{"compound": "VSn₂", "space_group": "P6₄22", "method": "vdW-DF2", "remark": "doubtful: it includes the strain energy of another functional's geometry", "ΔH_f [eV/atom]": 0.58}
{"compound": "ZnTeSe₄", "space_group": "P2/c", "method": "PET-OMAD-S (machine-learned potential)", "ΔH_f [eV/atom]": -0.05}
{"compound": "cesium lead tribromide", "space_group": "Cmcm", "method": "LDA", "remark": "doubtful: it includes the strain energy of another functional's geometry", "ΔH_f [eV/atom]": -1.52}
{"compound": "Cr3FeS4", "space_group": "I-42m", "method": "HSE06", "magnetic moment per atom [μB/atom]": 1.75}
{"compound": "C₇H₁₀O₅", "space_group": "P2₁", "system": "at 3 gigapascals", "method": "rVV10", "lowest Γ-point phonon frequency excluding acoustic modes (imaginary reported as negative) [1/cm]": 63.18}
{"compound": "LiAg₄", "space_group": "Immm", "method": "r2SCAN+rVV10", "calculated energy gap [eV]": 0.00}
{"compound": "TiCoCuZn", "space_group": "F-43m", "method": "r2SCAN", "C12 [GPa]": 127.2, "C44 [GPa]": 116.2, "maximum atom-resolved spin moment [Bohr magnetons]": 1.566, "Poisson's ratio (Voigt–Reuss–Hill average)": 0.298, "isotropic aggregate V_P [km s⁻¹]": 5.625, "polycrystalline shear wave velocity [km s⁻¹]": 3.018}
{"compound": "TiC", "space_group": "Cmmm", "method": "PBEsol", "remark": "without LO-TO splitting", "highest optical phonon frequency at Γ [1/cm]": 612}
{"compound": "B2 VRu", "system": "at 4 gigapascals", "method": "vdW-DF-cx", "density of electronic states g(E) within roughly 0.2 eV on either side of the Fermi level [states/eV per atom]": 1.609, "Fermi velocity averaged over the Fermi surface [10⁵ m/s]": 3.095}
{"compound": "Pt₃Cu₄", "space_group": "R3m", "system": "under biaxial strain of -1% in the (0001) plane", "method": "MEAM (force field)", "elastic strain energy [meV per atom]": 2.592, "average in-plane stress (tensile positive) [GPa]": -3.151}
{"compound": "C₁₀H₆O₂", "space_group": "P-1", "method": "HSE06+D3", "remark": "doubtful", "hole effective mass (harmonic mean over directions) [mₑ]": 1.804}
{"compound": "CsCdCoH₆", "space_group": "P312", "method": "PET-OMat-S (machine-learned potential)", "C11 [GPa]": 61.04, "C12 [GPa]": 33.41, "C13 [GPa]": 13.09, "C33 [GPa]": 44.95, "C44 [GPa]": -4.28}
{"compound": "ThRhP", "space_group": "F-43m", "method": "PBEsol", "remark": "doubtful: the cell is unstable against strain in DFT", "C11 [GPa]": 199.6, "C12 [GPa]": 111.5, "C44 [GPa]": -8.33}
{"compound": "Ni2Cu3Pt3Al2", "space_group": "Pm", "system": "on the lattice of Ni2Cu3Ag3Al2", "method": "TM", "density of electronic states g(E) within roughly 0.2 eV on either side of the Fermi level [states/eV per atom]": 0.682, "spin polarisation near the Fermi level [%]": -34.37, "maximum atom-resolved spin moment [Bohr magnetons]": 0.683}
{"compound": "Zr₃Ga₃Al₂", "space_group": "Pmmm", "method": "PET-OMAD-S (machine-learned potential)", "ΔH_f [eV/atom]": -0.54}
{"compound": "La₂BiAs", "space_group": "P4/mmm", "system": "at 0.5 gigapascals", "method": "r2SCAN+rVV10", "density of electronic states g(E) within roughly 0.2 eV on either side of the Fermi level [states/eV per atom]": 0.066}